r²SCAN+rVV10 run on hydroxylated m-HfO2(-111) with terminal and bridging OH coverages of 2.3 and 2.3 nm⁻², surface Hf atom (bonded to 6 O, and to O of the adsorbate; 1.5 Å below the adsorbate-free surface's top heavy atom) beside the adsorbed product of the step O-MoCl4* + H2O → O-MoCl3(OH)* + HCl (earlier: MoCl5 binds at O-H and loses Cl as HCl), coverage 0.76 per nm² (remark: the product may have lower forms) finished: shortest bond length Hf-O = 2.05 Å, longest bond length Hf-O = 2.43 Å, bond length Hf-O (to the adsorbate) = 2.14 Å